compound  symmetry  system  functional  result  experimental value
Na8 O11 Sn4  P1  -  r²SCAN  mass density 4.78 g/cm³; energy relative to competing phases 53 meV/atom; cohesive energy Ec 4.10 eV atom⁻¹  -
Ca2 Mg1 Mn2 O2 P2  I4/mmm  -  r²SCAN  mass density 3.71 g/cm³; energy relative to competing phases 41 meV/atom; cohesive energy Ec 4.65 eV atom⁻¹  -
boron selenide  Cmc2_1  non-spin-polarized  r2SCAN+rVV10  mass density 5.01 g/cm³; cohesive energy Ec 4.27 eV atom⁻¹  -
Al2SiO5  C2/c  -  r²SCAN  mass density 3.99 g/cm³; energy relative to competing phases 85 meV/atom; cohesive energy Ec 6.38 eV atom⁻¹  Al2SiO5 (andalusite, Pnnm): density 3.1 g/cm³
B1 N1 O3 Y2  P3m1  -  r²SCAN  mass density 4.25 g/cm³; energy relative to competing phases 203 meV/atom; cohesive energy Ec 6.92 eV atom⁻¹  -
Co1 Ga1 Ge2  P-3m1  -  r²SCAN  mass density 7.19 g/cm³; energy relative to competing phases 66 meV/atom; cohesive energy Ec 3.87 eV atom⁻¹; D(EF) 0.29 per eV per atom  -
Sb1 Se4 Y1  Pc  -  r2SCAN+rVV10  mass density 5.56 g/cm³; energy relative to competing phases -5 meV/atom; cohesive energy Ec 4.05 eV atom⁻¹  -
In1 Mg1 Pd1 Sb3  P3m1  -  r2SCAN+rVV10  mass density 6.27 g/cm³; energy relative to competing phases 85 meV/atom; cohesive energy Ec 3.19 eV atom⁻¹; D(EF) 0.33 per eV per atom  -